formula  symmetry  functional  result
BaMg2(PO4)2  #148  Boltzmann equation in r2SCAN  off-diagonal share of the lattice thermal conductivity at 300 K from r2SCAN Boltzmann transport 6.84 %; κL,max/κL,min at 300 K (r2SCAN, BTE) 2.63; minimum over directions of the lattice thermal conductivity κl at 300 K from r2SCAN Boltzmann transport 2.23 W/(m K); average frequency-normalised phonon linewidth at 300 K (Boltzmann transport, r2SCAN) 1.78 %; isotropic average of the lattice thermal conductivity at 300 K at the r2SCAN level 4.65 W/(m K)
AgCuHgSnS4  #82  r2SCAN+rVV10  mass per unit volume 5.69 g/cm^3; formation energy with respect to competing phases 15 meV atom⁻¹; energy of cohesion 3.32 eV per atom
RbBaBr3  #161  r2SCAN+rVV10  shear modulus G 4 GPa; modulus of elasticity 10 GPa
Sb4Te3  #166  r2SCAN+rVV10  net magnetic moment μ 0.00 μB per atom
Ba5Mg4Zn4  #87  DFT (r2SCAN)  formation energy from the elements -0.13 eV per atom
Bi4Sb3Te  #164  r2SCAN+rVV10  formation energy from the elements -0.06 eV per atom
(001)-oriented Li4Ba3Bi4 surface  #71  r2SCAN+rVV10  specific surface energy 0.65 J m-2
Sc2WO6  P42/mnm  hybrid DFT (HSE06)  net magnetic moment μ 0.00 μB per atom